| compound | space group | case | theory | remark | result |
|---|---|---|---|---|---|
| beta-Ga2O3 | C2/m | interstitial N, net spin 1 μB at charge 0 and 0 μB at charge -1, in a metastable form at charge -1 | HISS | this method missed its lab check | (0/-) acceptor level above the valence band 4.46 eV; (0/-) acceptor level below the conduction band 0.93 eV |
| gas-phase reaction ZnH2 → Zn + H2 | - | - | transition-state theory on ωB97M(2)//PBE0-D3(BJ) | not checked against measurements | log10 of the high-pressure-limit rate constant in s⁻¹ at 200 °C -23.3; log10 of the high-pressure-limit rate constant in s⁻¹ at 300 °C -16.7; log10 of the high-pressure-limit rate constant in s⁻¹ at 400 °C -12.1 |
| gas-phase dissociative ionization e⁻ + Si(tBu)Cl2 → SiCl2 + tBu⁺ + 2 e⁻ | - | - | B2GP-PLYP-D3(BJ)//ωB97X-D3(BJ) | not checked against measurements | thermochemical threshold Eth(0 K) 8.45 eV |
| aqueous [TiO(C2H3O2)(OH)3(H2O)]²⁻ | - | distorted octahedral, singlet, ligand bound by 1 carboxyl O; ligand, in any protonation state: acetate | ωB97M-V/SMD//B3LYP-D4 with no outer waters | - | Wiberg bond index (WBI) for Ti–O(carboxyl) 0.15; Wiberg bond order between Ti and the oxo ligand 1.75; Ti–OH Wiberg bond index (min) 0.63; maximum titanium–hydroxide bond order (Wiberg) 0.69; WBI(Ti–OH₂) 0.22 |
| parallel bilayer of CdI2-type CaCl2 on InSe in AbbA BcA stacking | - | bottom-up stacking notation, uppercase anions, strained into a commensurate 1×1 cell | rev-vdW-DF2 | not checked against measurements | valence-band maximum (VBM) vs. vacuum above the slab -6.015 eV; EC − E_vac,top -4.545 eV |
| unmodified copper (111) | - | ordered monolayer of the carboxylic acid C7HF5O2 (R-COOH → RCOO* + ½ H2, R = pentafluorophenyl), molecular coverage 3.04 nm⁻², 1 per periodic cell | r2SCAN+rVV10 on rev-vdW-DF2 geometries | not checked against measurements | SAM formation energy per molecule vs the unfunctionalized surface and gas-phase precursor (negative if exothermic) -1.28 eV; substrate work function before coating 4.94 eV |
| amorphous InGaZnO4 with a low mass density of 5.53 g cm⁻³ | - | 24 Ga atoms, non-defective cell, melt-quench realization 6 | HSE06 on r2SCAN geometries | such values missed their lab check; a learned potential made the glass | average magnitude of the ⁷¹Ga quadrupole coupling constant C_Q over all Ga atoms 17.1 MHz; magnitude of the ⁷¹Ga quadrupole coupling constant C_Q averaged over the 21 atoms with 4 O nearest neighbors 17.3 MHz; magnitude of the ⁷¹Ga quadrupole coupling constant C_Q averaged over the 3 atoms with 5 O nearest neighbors 15.7 MHz |
| amorphous In-Ga-Zn-O (In:Ga:Zn = 1:1:2) | - | O atom (bonded to 2 Ga and 1 Zn; 2.66 Å from the defect) at an O vacancy (charge 0; the missing O was bonded to 1 Ga and 3 Zn; nearest metals Ga at 1.4 Å, Zn at 1.7 Å, Zn at 2.0 Å, Zn at 2.2 Å and In at 2.9 Å) | r²SCAN | not checked against measurements; a learned potential made the glass; with the core hole its sign may differ | initial-state O 1s binding energy relative to the average for oxygen in the defect-free film 0.03 eV; O 1s binding energy shift without final-state effects, relative to the same atom in the absence of the defect -0.15 eV |
| reactant complex for MoCl5 + Si(NH2)(OSiH3)3 → Mo(NHSi(OSiH3)3)Cl4 + HCl in the gas phase | - | doublet; second reactant: a molecular model of an amino group on oxide; surface modeled: silicon oxynitride | ωB97M-V//ωB97X-D3(BJ) | not checked against measurements | ΔH_298 with respect to the isolated reactants -101.6 kJ mol⁻¹ |
| free-standing (100) slab of nonpolar orthorhombic (Pbcn) HfO2 with 6 cation layers | - | indexing cell: 4.9 × 5.7 × 5.2 Å, in-plane lattice: relaxed, reference area: as cut, surfaces: bare | r2SCAN+rVV10 | not checked against measurements; the k-mesh can miss a band edge | mean electron affinity χ of the two faces, referenced to the bulk conduction band minimum 2.95 eV |
| HfZrO4 (HZO) | Pc | C substitutional on O (CO), polar orthorhombic phase, Hf and Zr in alternate (001) planes, charge -1, spin 1/2, on the O site with 2 Hf and 2 Zr at a mean 2.19 Å, about C1 symmetry, nucleus: O with 2 Hf at 2.13 to 2.23 Å and 2 Zr at 2.17 to 2.28 Å, 2.55 Å from the atom with the most spin | r2SCAN on HSE06 geometries | this charge is never the stable one | ¹⁷O quadrupolar coupling constant CQ 1.11 MHz; Voronoi atomic spin population ρ 0.057 electrons |
| O vacancy plus added NH near the interface between amorphous HfO2 and the amorphous In2O3 beneath it | - | d_int = 1.3 Å (in a-In2O3, from interface #1) | HISS | one site in one model; a metastable level in HSE06; the same calculation in HSE06 missed its lab check | +1/0 CTL referenced to the VBM of amorphous In2O3 1.87 eV |